Calculated properties

FInO (P2_1/c, #14)
functional: DD-RSH-CAM+SOC
calculated bandgap: 4.3 eV

Zr2AlIn (I4/mmm)
functional: r²SCAN+SOC
density of states N(E) averaged over approximately EF ± 0.2 eV: 0.619 states/eV per atom
⟨vF⟩: 4.786 10⁵ m/s